Computed values

ordered Ga0.5Al0.5N (space group P3m1, trigonal), -1.2% biaxial strain in the (0001) plane by PBE => direction-averaged hole mass mh (harmonic mean) 0.668 m_e, elastic strain energy 4.523 meV atom⁻¹, direction-averaged in-plane stress σip (positive for tension) -5.363 GPa
Bi2SeTe2, isolated sheet by PBEsol => direction-averaged hole mass mh (harmonic mean) 0.322 m_e